Computed values

Within DFT (r2SCAN), the point defect O$_\text{C}$ in AlZr$_{3}$C$_{2}$ MAX phase (6.25% O doping) is found to have a density of states within about 0.4 eV of the Fermi level of 0.274 states/eV per atom.